First-principles data

PBEsol run on nickel tantalum antimonide (Ni6TaSb) (space group Cmmm, orthorhombic) finished: incompressibility = 219 GPa
PET-OMAD-S (machine-learned potential) run on ordered Mg0.75Cd0.25As2 (space group C222, orthorhombic) finished: incompressibility = 38 GPa
r2SCAN run on hafnium monosilicide (space group Cmcm, orthorhombic) finished: incompressibility = 163 GPa
PBEsol run on lithium strontium lead antimonide (Li2SrPbSb2) (space group P-3m1, trigonal) finished: incompressibility = 38 GPa
MACE-MPA-0 (machine-learned potential) run on HfMgB4 (space group P6/mmm), 1 + 1 superlattice finished: incompressibility = 156 GPa
PBEsol run on Cu2Si (space group Immm) finished: incompressibility = 154 GPa
HSE06 run on yttrium lutetium vanadium oxide (YLuV2O8) (space group I-4, tetragonal) finished: incompressibility = 157 GPa
PBEsol run on MoTiCAs (space group P63mc, hexagonal) finished: incompressibility = 211 GPa
PET-OMat-S (machine-learned potential) run on intermetallic Zr2Sn (space group P63/mmc, hexagonal) finished: incompressibility = 101 GPa
PBEsol run on Zr2CSb (space group R-3m, rhombohedral) finished: incompressibility = 139 GPa
vdW-DF-cx run on indium mercury fluoride (InHgF3) (space group Pm-3m, cubic) finished: incompressibility = 77 GPa
PBE0 run on Sr4N2HCl (space group R-3m, rhombohedral) finished: incompressibility = 47 GPa
HISS run on MgNi2Zn3 (space group P6/mmm) finished: incompressibility = 105 GPa
PET-OMAD-S (machine-learned potential) run on ordered BaYAgSTe0.5Se1.5 (space group Cm, monoclinic) finished: incompressibility = 49 GPa
HSE06 run on intermetallic NbMo3 (space group P42/mmc, tetragonal) finished: incompressibility = 260 GPa
r2SCAN run on B2 LaMg finished: incompressibility = 34 GPa